DFT results

bare Cu(100), surface Cu atom (bonded to 8 Cu, and to N of the adsorbate; 0.1 Å above the adsorbate-free surface's top heavy atom; one of 4 alike) beside the adsorbed product of the step N2H4 → NH2* + NH2* (N2H4 dissociates at its N-N bond), coverage 0.99 per nm² by r2SCAN ΔSCF on r2SCAN+rVV10 geometries (remark: the product may have lower forms) → Cu 2p3/2 core-level binding energy (CLBE, Fermi-level reference, aligned to one measured peak) 932.40 eV, Cu 2p3/2 core-level shift with respect to the substrate line -0.41 eV, initial-state Cu 2p3/2 chemical shift referenced to the substrate signal -0.32 eV, final-state relaxation term in BE(Cu 2p3/2) − BE(substrate Cu 2p3/2) -0.09 eV